When Ag2CuPS4 (space group I-4) is calculated with DFT (r2SCAN), the energy of formation is -0.31 eV/atom.
When Rb2MnCl4Br2 (space group I4/mmm) is calculated with DFT (PBEsol), the energy of formation is -1.44 eV/atom.
We ran hybrid DFT (HSE06) on In2Al4N3As3 (space group P3m1) and found that its energy of formation is -0.31 eV/atom.
We ran PET-MAD-S 1.6 (machine-learned potential) on the Au-Sn compound AuSn (space group I4/mmm) and found that its energy of formation is -0.04 eV/atom. In the lab, AuSn (hexagonal, P63/mmc) shows a formation enthalpy of -30.5 kJ/mol, or -0.158 eV/atom (298 K).
We ran PBEsol+D3(BJ) on K4SiCN4 (space group C2/m) (remark: doubtful: it includes the strain energy of another functional's geometry) and found that its energy of formation is -0.51 eV/atom.
When calcium rhodium aluminum silicide (CaRhAlSi2) (space group I-4m2) is calculated with mBEEF, the energy of formation is -0.69 eV/atom.
We ran rVV10 on CdSn2I3Br3 (space group Cm) and found that its energy of formation is -0.98 eV/atom.
When Hg4STe3 (space group P3m1) is calculated with vdW-DF2, the energy of formation is 0.05 eV/atom.
When Ga3Al2P2Sb3 (space group R3m) is calculated with DFT (PBEsol), the energy of formation is -0.19 eV/atom.
We ran PBEsol+SOC on calcium tin selenide (CaSn3Se4) (space group Cmmm) (remark: doubtful: it includes the strain energy of another functional's geometry) and found that its energy of formation is -0.82 eV/atom.
We ran PET-MAD-S 1.6 (machine-learned potential) on MgAg2SiSe4 (space group I-42m) and found that its energy of formation is -0.60 eV/atom.
We ran r2SCAN+SOC on La2LuY3Bi6 (space group C2/m) and found that its energy of formation is -1.13 eV/atom.
When manganese cobalt selenide (MnCoSe2) (space group P-4m2) is calculated with optB86b-vdW (remark: doubtful), the energy of formation is -0.31 eV/atom.
When Sn2GeSi6C (space group Cm) is calculated with DFT (r2SCAN), the energy of formation is 0.30 eV/atom.
When the Hf-Ti-Mo compound HfTi2Mo (space group Immm) is calculated with LAK (remark: doubtful: it includes the strain energy of another functional's geometry), the energy of formation is -0.02 eV/atom.
When beryllium cadmium zinc telluride (Be3CdZn3Te7) (space group R3m) is calculated with r2SCAN+D3(BJ)-ATM, the energy of formation is -0.45 eV/atom.
We ran SevenNet-l3i5 (machine-learned potential) on indium gallium aluminum phosphide (In2GaAlP4) (space group R3m) and found that its energy of formation is -0.36 eV/atom.
We ran PET-OMat-S (machine-learned potential) on the Ba-Pt-In compound BaPt4In (space group F-43m) and found that its energy of formation is -0.53 eV/atom.
We ran MACE-MPA-0 (machine-learned potential) on hafnium aluminum silicide (Hf2AlSi2) (space group Immm) and found that its energy of formation is -0.62 eV/atom.
When Ti6BSb2 (space group P-62m) is calculated with DFT (PBEsol), the energy of formation is -0.60 eV/atom.
We ran BLYP on the Au-Pd-In compound Au2PdIn (space group I-4m2) (remark: doubtful: it includes the strain energy of another functional's geometry) and found that its energy of formation is -0.14 eV/atom.
When Cu2Al2SeS3 (space group C2) is calculated with DFT (PBEsol), the energy of formation is -0.78 eV/atom.
We ran vdW-DF-cx on the Pd-Pt-In compound Pd7PtIn4 (space group P-1) (remark: doubtful: it includes the strain energy of another functional's geometry) and found that its energy of formation is -0.49 eV/atom.
When lanthanum yttrium niobium oxide (LaYNb2O8) (space group I-4) is calculated with SevenNet-0+D3(BJ) (machine-learned potential), the energy of formation is -3.16 eV/atom.